SrTiO3 [R-3c], Co on Ti's site, in the growth that favours it most
functional: r2SCAN with HSE06 band edges
remark: further charges may be stable; By its imaginary polar vibration the perfect crystal would distort at 0 K, and these numbers are for the undistorted form
ΔHf (EF = E_VBM + Eg/2): 0.20 eV